Computed values

With r2SCAN, we obtain for orthorhombic K₂U₇O₂₂ (Pbam) a Li insertion capacity of 13 mAh/g. Calculations on monoclinic vanadium sesquioxide with r²SCAN+U yield a Li insertion capacity of 171 mAh/g. With r²SCAN+U, we obtain for tetragonal Bi₂NiO₆ (P4₂/mnm) a Li insertion capacity of 91 mAh/g.